Computed values

r2SCAN+rVV10 gives TaWSe4 (space group P-3m1, No. 164) (+1% biaxial strain in the (0001) plane) a near-Fermi-level density of states (DOS, window half-width ≈ 0.4 eV) of 0.341 states/eV per atom.